DFT results

| Crystal | Space group | System | Theory | Remark | Result |
|---|---|---|---|---|---|
| Hf$_5$Sn$_4$ | No. 193 | neutral hafnium vacancy (7-fold site), periodic cell with 36 atoms | r2SCAN+SOC | - | DOS near E$_F$ (about ±0.4 eV) 0.569 states/eV per atom |
| IrRh$_2$Al$_3$ | No. 123 | - | LDA | doubtful: it includes the strain energy of another functional's geometry | formation enthalpy -1.06 eV/atom |
| Sc$_4$TeS | No. 74 | - | LDA | - | DOS near E$_F$ (about ±0.4 eV) 0.945 states/eV per atom |
| ZrSn$_2$Se$_6$ | No. 164 | antimony dopant on a selenium site (site 3 of 3), 1 out of 24 | rVV10 | - | energy of substitution 1.30 eV |
| Li$_2$BaSiSTe$_2$Se | No. 8 | - | r²SCAN | - | calculated E$_{gap}$ 1.87 eV |
| Ge6SSeTe4 | P1 | V_Ge^0 center (next to 1 S and 5 Te), 24 atoms/cell | PBEsol | - | calculated widest gap in the density of states around E$_F$ 0.436 eV; calculated energy gap between occupied and unoccupied states 0.000 eV |
| TiNi$_8$ | No. 139 | (100) facet, 7.4 Å slab | MEAM (force field) | - | surface energy per unit area 2.26 J m-2 |
| Hf$_4$CuZn$_3$ | No. 123 | (110) facet, 11.4 Å slab | PBEsol | - | calculated E$_{gap}$ 0.00 eV |
| RhTaO4 | P2/c | (001) surface, 10.2 Å film | PBEsol | - | ionisation energy 5.71 eV |
| SrMgPdGe2 | I-4m2 | Cd substituting for Pd, 1 in 5 | r²SCAN | - | DOS near E$_F$ (about ±0.4 eV) 0.270 states/eV per atom |
| Fe$_2$Co$_3$PdPt | No. 8 | - | r²SCAN | doubtful: it includes the strain energy of another functional's geometry | formation enthalpy -0.04 eV/atom |
| Cs$_2$MoOF$_5$ | No. 107 | - | PET-OMat-S (machine-learned potential) | - | atomic volume 22.9 Å³ per atom |